formula; space group; method; ΔHf [eV per atom]
copper indium oxide (CuInO₂); P3m1; MACE-MPA-0 (machine-learned potential); -1.00
In₄AlSb₅; R3m; DFT (PBEsol); -0.07